## In2 Rh1 (Fm-3m)
BEEF-vdW results
D(E) averaged from about 0.4 eV below to about 0.4 eV above E<sub>F</sub>: 0.530 states/eV per atom

## Cs2TaOBr5 (I4mm), at 4.5 GPa
HSE06 results
calculated bandgap: 2.72 eV